DFT results

LDA gives BiRuO3 [R3c] (remark: doubtful: it includes the strain energy of another functional's geometry) a formation energy of -1.2 eV atom⁻¹.
PBE+D3(BJ) predicts that ordered CuIn0.25Ga0.25Al0.5O2 [P2/m] (remark: doubtful: it includes the strain energy of another functional's geometry) has a formation energy of -1.6 eV atom⁻¹.
PBEsol+D3 predicts that Al5GaN6 [P31m] (remark: doubtful: it includes the strain energy of another functional's geometry) has a formation energy of -1.4 eV atom⁻¹.
GGA-PBE gives In3Ga2P3SbAs [Pm] a formation energy of -0.2 eV atom⁻¹.
PET-MAD-S 1.6 (machine-learned potential) predicts that ordered W0.5Mo0.5N [Pnnm] has a formation energy of -0.4 eV atom⁻¹.
r²SCAN predicts that FePtPdNi [Pmmm] (remark: doubtful: it includes the strain energy of another functional's geometry) has a formation energy of -0.2 eV atom⁻¹.
LDA predicts that ordered Sc0.6In0.2Al0.2N [I4mm] (remark: doubtful: it includes the strain energy of another functional's geometry) has a formation energy of -1.7 eV atom⁻¹.
PBE+D3(BJ) predicts that InNbP2Br2 [Pm] has a formation energy of -0.4 eV atom⁻¹.
LDA predicts that rock-salt InN [Fm-3m] (remark: doubtful: it includes the strain energy of another functional's geometry) has a formation energy of 0.0 eV atom⁻¹. Experiment gives InN (wurtzite, P63mc) a formation enthalpy of -19.3 kJ/mol.
GGA-PBEsol gives Hf2TiN3 [R32] a formation energy of -1.6 eV atom⁻¹.
GGA-PBE predicts that CoNiSi4 [P4/mmm] (remark: doubtful: it includes the strain energy of another functional's geometry) has a formation energy of -0.4 eV atom⁻¹.
GGA-PBE gives ordered Hf0.5Ti0.5Si2 [F222] (remark: doubtful: it includes the strain energy of another functional's geometry) a formation energy of -0.5 eV atom⁻¹.